First-principles data

Within r2SCAN, F/IrAl(110), CsCl-type substrate, one adsorbed F atom per cell (periodic surface cell of 101 Å²) (remark: not checked against measurements; a wider cell would probably scatter more) is found to have a k∥-conserving fraction of electron reflection of 0.98 and a R<sub>inter</sub> (fraction of electrons reflected into another band) of 0.02.
Within r2SCAN, hcp Ru(11-20) with one surface Ru vacancy per cell (periodic surface cell of 80 Å²) (remark: not checked against measurements) is found to have a k∥-conserving fraction of electron reflection of 0.61 and a R<sub>inter</sub> (fraction of electrons reflected into another band) of 0.53.
Pd/Si-terminated Fe2P-type Pd2Si(0001) with 12.4 O atoms per nm², deposited at random and annealed (mean of 2 samples, cut with its top layer 1.75 Å above the next (Pd/Si) layer, termination variant 1, 145 Å² surface cell) was studied in r2SCAN (remark: not checked against measurements; some of the deposited atoms didn't stay), where its k∥-conserving fraction of electron reflection equals 0.59 and its R<sub>inter</sub> (fraction of electrons reflected into another band) equals 0.36.
Within r2SCAN, face-centred cubic copper (111) surface carrying one aluminum adatom per surface cell (periodic surface cell of 89 Å²) (remark: not checked against measurements) is found to have a k∥-conserving fraction of electron reflection of 0.67 and a R<sub>inter</sub> (fraction of electrons reflected into another band) of 0.00.